When rhombohedral FePd6C (space group #148) is calculated with r2SCAN, the V/N is 13.8 A^3/atom.
We ran vdW-DF3-opt2 on HoPd4Au3 (space group I4/mmm) and found that its V/N is 16.8 A^3/atom.